With r²SCAN+U, we obtain for tetragonal spinel Mn2TiO4 (remark: not an altermagnet) a spin polarisation of a current along its best direction of 0.00 %, a largest altermagnetic splitting of 0.00 eV and a mean altermagnetic splitting of 0.000 eV.